* CoTi6Te2 (#189): r2SCAN meta-GGA bulk modulus K 130 GPa
* CaSn3 (Pm-3m): r2SCAN meta-GGA bulk modulus K 50 GPa
* RuCo2Mo (#123): r2SCAN meta-GGA bulk modulus K 220 GPa
* ZnRhZrHf (#99): r2SCAN meta-GGA bulk modulus K 144 GPa
* CaMn2P4O14 (#1): r2SCAN+U bulk modulus K 49 GPa
* Sr2NiScPO3 (P4/nmm): r2SCAN meta-GGA bulk modulus K 103 GPa
* CdHo2Ge2 (#127): r2SCAN meta-GGA bulk modulus K 84 GPa
* NiFeTi2Sb2 (#160): r2SCAN meta-GGA bulk modulus K 147 GPa